First-principles data

## SiGe7 (space group P-43m), -0.8% biaxial strain in the (111) plane
PBEsol results
lowest optical phonon at the zone centre (negative if imaginary): 68.28 cm⁻¹

## beta-LiAg (space group Pm-3m, no. 221), uniaxial strain ε = -1% along [110]
PET-OMat-S (machine-learned potential) results
lowest optical phonon at the zone centre (negative if imaginary): 303.8 cm⁻¹

## LuGaO3 (space group P63/mmc), +1% biaxial strain in the (0001) plane
PET-OMAD-S (machine-learned potential) results
lowest optical phonon at the zone centre (negative if imaginary): 69.74 cm⁻¹

## TiW (space group Cmmm), +1.6% biaxial strain in the (010) plane
MACE-MPA-0 (machine-learned potential) results
lowest optical phonon at the zone centre (negative if imaginary): 136.0 cm⁻¹

## orthorhombic In2Ga2SeTe3 (space group Fmm2, no. 42), biaxial ε∥ = +1.2%, (001) plane
PET-OMAD-S (machine-learned potential) results
lowest optical phonon at the zone centre (negative if imaginary): -28.00 cm⁻¹

## tetragonal Zn3SSe2 (space group I-4m2, no. 119), uniaxial strain ε = -2% along [001]
Stillinger-Weber (force field) results
lowest optical phonon at the zone centre (negative if imaginary): 93.25 cm⁻¹

## GeZnO2 (space group Pmc21)
WC results
lowest optical phonon at the zone centre (negative if imaginary): 55.40 cm⁻¹

## tetragonal La3TiAl2O9 (space group P4/mmm, no. 123)
SevenNet-l3i5 (machine-learned potential) results
lowest optical phonon at the zone centre (negative if imaginary): 52.22 cm⁻¹